{"formula": "Mg2Pb5S7", "sg": "C2/m", "case": "neutral S vacancy (site 3 of 4), 42-atom cell", "xc": "r2SCANh", "calculated largest spacing between adjacent energy levels near the Fermi level [eV]": 0.676, "calculated energy of the lowest unoccupied state relative to the highest occupied state [eV]": 0.676}
{"formula": "Al6PAs5", "sg": "P-4m2", "case": "neutral Al interstitial, 48-atom cell", "xc": "PBEsol+D3", "calculated largest spacing between adjacent energy levels near the Fermi level [eV]": 0.604, "calculated energy of the lowest unoccupied state relative to the highest occupied state [eV]": 0.000}